DFT results

We ran GGA-PBEsol on Cd8TeSe7 (space group P3m1) and found that its average volume per atom is 29 Å³/atom.

When YScTaNbO8 (space group P2) is calculated with SevenNet-0 (machine-learned potential), the average volume per atom is 13 Å³/atom.